Simulation summary

| Compound | Space group | Case | Functional | Result |
|---|---|---|---|---|
| open-framework Si (Si24) | #63 | +1.5% biaxial strain in the (100) plane | DFT (PBEsol) | maximum first-shell Si–neighbour separation r_max 2.402 angstrom; relative change in the (100) interplanar spacing -0.669 % |
| GeSi2 | Imma | at 1.5 GPa | DFT (PBEsol) | maximum first-shell Si–neighbour separation r_max 2.393 angstrom; relative volume change -1.668 % |
| PtSi₂Zr | #26 | - | DFT (PBEsol) | maximum first-shell Si–neighbour separation r_max 3.049 angstrom |
| GeN₄Si₂ | #6 | -0.8% biaxial strain in the (001) plane | DFT (PBE) | maximum first-shell Si–neighbour separation r_max 1.774 angstrom; relative change in the (001) interplanar spacing 0.601 % |